Crystal	Case	Method	Remark	Core-level O 1s binding-energy shift (relative to O bonded to H and C in gaseous tBuOH) [eV]
hydroxylated monoclinic HfO2(-111), with 2.3 terminal OH and 2.3 bridging OH per nm²	O atom (bonded to H and C, and to Hf of the surface; donating an H bond to O) of intact adsorbed tBuOH, coverage 0.76 per nm²	PBEsol ΔSCF on r2SCAN+rVV10 geometries	not checked against measurements	-0.86